Calculated properties

| compound | symmetry | case | functional | remark | γ_surf [J m-2] | experiment |
|---|---|---|---|---|---|---|
| (10-10)-oriented HfTiC2 surface | R-3m, no. 166 | 5.5 Å film | PET-OMat-S (machine-learned potential) | - | 3.50 | - |
| (0 1 0)-oriented HZO surface | Cmmm, no. 65 | 10.4 Å film | MACE-MPA-0 (machine-learned potential) | - | 0.92 | - |
| (11-20)-oriented AuCrS2 surface | R-3m, no. 166 | 7.1 Å film | PET-OMat-S (machine-learned potential) | - | 0.59 | - |
| (0 1 0)-oriented CoAl6 surface | Immm, no. 71 | 9.4 Å film | LDA | doubtful: it includes the strain energy of another functional's geometry | 1.47 | - |
| (0 0 1)-oriented gold surface | I4/mmm, no. 139 | 10.1 Å film | GGA-PBE | doubtful: it includes the strain energy of another functional's geometry | 0.95 | Au (Fm-3m): mean surface energy 1.4 J/m² (solid-vapor) |
| MgV2O6 | C2/m | (010) surface, 3.5 Å film | PET-MAD-S 1.6 (machine-learned potential) | - | 0.40 | - |
| (11-20)-oriented trigonal barium disilicide surface | P-3m1, no. 164 | 6.1 Å film | GGA-PBEsol | - | 0.72 | - |
| (0 0 1)-oriented cadmium oxide surface | Fm-3m, no. 225 | 18.8 Å film | LDA | - | 0.85 | CdO (Fm-3m): mean surface energy 0.5 J/m² (rough surface enthalpy from heat of dissolution of powder, heat of solution calorimetry) |
| (0 1 0)-oriented TiMoCo2Si2 surface | Pmc21, no. 26 | 13.8 Å film | GGA-PBEsol | - | 3.15 | - |
| (11-20)-oriented CuPt-type InAlP2 surface | - | 8.1 Å film | LAK | doubtful: it includes the strain energy of another functional's geometry | 0.82 | - |
| TiO2(B) | C2/m | (001) surface, 18.8 Å film | Buckingham (force field) | - | 1.04 | TiO2 (rutile, P42/mnm): mean surface energy 2.2 J/m² (surface enthalpy) |
| (11-20)-oriented TaPbS2 surface | P63/mmc, no. 194 | 4.9 Å film | LDA | - | 1.30 | - |